We ran DFT (LDA) on cubic YK$_{2}$O$_{6}$I in Fm$\bar{3}$m, no. 225 ((001) in-plane biaxial strain of +3%) and found that its E$_{strain}$ is 22.51 meV atom⁻¹ and its direction-averaged in-plane stress σ$_{ip}$ (positive for tension) is 8.012 GPa.
We ran MACE-MPA-0 (machine-learned potential) on Cu2CdGeSe3Te in Cm (-1% uniaxial strain along [010]) and found that its E$_{strain}$ is 0.387 meV atom⁻¹ and its tension-positive uniaxial stress is -0.487 GPa.
We ran SevenNet-0 (machine-learned potential) on triclinic GaPOS$_{3}$ in P1, no. 1 (uniaxial [001] strain of -1.2%) and found that its E$_{strain}$ is 0.261 meV atom⁻¹ and its tension-positive uniaxial stress is -0.319 GPa.
We ran PET-MAD-S 1.6+D3(BJ) (machine-learned potential) on Ba2CN2Br2 in C2/m (-1.5% biaxial strain in the (001) plane) and found that its E$_{strain}$ is 1.737 meV atom⁻¹ and its direction-averaged in-plane stress σ$_{ip}$ (positive for tension) is -0.693 GPa.
We ran r2SCAN+D3(BJ) on trigonal PtSnZrS$_{6}$ in P3m1, no. 156 (shear strain of +0.75% between the [1$\bar{1}$00] and [0001] directions) and found that its E$_{strain}$ is 0.045 meV atom⁻¹ and its σ$_{shear}$ is 0.089 GPa.
We ran PET-MAD-S 1.6 (machine-learned potential) on rock-salt HfN in Fm$\bar{3}$m, no. 225 (uniaxial [111] strain of +1.2%) and found that its E$_{strain}$ is 1.051 meV atom⁻¹ and its tension-positive uniaxial stress is 2.613 GPa.
We ran DFT-r2SCAN on tetragonal Zn$_{4}$CoMn in P4/mmm, no. 123 (uniaxial [100] strain of -1%) (remark: doubtful) and found that its E$_{strain}$ is 0.315 meV atom⁻¹ and its tension-positive uniaxial stress is -0.588 GPa.
When K2NiF4-type Ca$_{2}$SiO$_{4}$ ((100) in-plane biaxial strain of +2%) is calculated with rigid-ion Morse (force field), the E$_{strain}$ is 6.057 meV atom⁻¹ and the direction-averaged in-plane stress σ$_{ip}$ (positive for tension) is 4.322 GPa.
When trigonal Zn$_{2}$CaAs$_{2}$ in P$\bar{3}$m1, no. 164 (-3% biaxial strain parallel to (0001), zero out-of-plane strain) is calculated with PET-OMAD-S (machine-learned potential), the E$_{strain}$ is 20.01 meV atom⁻¹ and the direction-averaged in-plane stress σ$_{ip}$ (positive for tension) is -5.676 GPa.
We ran DFT-r2SCAN on rhombohedral Ga$_{2}$In$_{2}$PAs$_{3}$ in R3m, no. 160 ((10$\bar{1}$0) in-plane biaxial strain of +1%) and found that its E$_{strain}$ is 2.056 meV atom⁻¹ and its direction-averaged in-plane stress σ$_{ip}$ (positive for tension) is 1.303 GPa.
When A15 IrV$_{3}$ ((111) in-plane biaxial strain of +2.4%) is calculated with PET-OMAD-S (machine-learned potential), the E$_{strain}$ is 18.01 meV atom⁻¹ and the direction-averaged in-plane stress σ$_{ip}$ (positive for tension) is 8.803 GPa.
We ran vdW-DF-cx on tetragonal Al$_{2}$GaP$_{2}$Sb in I$\bar{4}$m2, no. 119 (uniaxial [001] strain of -3.6%) and found that its E$_{strain}$ is 6.649 meV atom⁻¹ and its tension-positive uniaxial stress is -2.389 GPa.
When TaB in Cmcm (+1.6% biaxial strain in the (001) plane) is calculated with MACE-MPA-0 (machine-learned potential), the E$_{strain}$ is 11.39 meV atom⁻¹ and the direction-averaged in-plane stress σ$_{ip}$ (positive for tension) is 9.729 GPa.
We ran vdW-DF on trigonal ZrSSe in P3m1, no. 156 ((0001) in-plane biaxial strain of +2%) and found that its E$_{strain}$ is 8.357 meV atom⁻¹ and its direction-averaged in-plane stress σ$_{ip}$ (positive for tension) is 2.424 GPa.
When hexagonal CoTiGe in P$\bar{6}$2m, no. 189 ((0001) in-plane biaxial strain of +1.2%) is calculated with PET-OMat-S (machine-learned potential), the E$_{strain}$ is 2.462 meV atom⁻¹ and the direction-averaged in-plane stress σ$_{ip}$ (positive for tension) is 2.410 GPa.
When hexagonal SnCuY$_{3}$S$_{7}$ in P6$_{3}$, no. 173 (+3% biaxial strain parallel to (0001), zero out-of-plane strain) is calculated with DFT-PBEsol, the E$_{strain}$ is 17.54 meV atom⁻¹ and the direction-averaged in-plane stress σ$_{ip}$ (positive for tension) is 4.269 GPa.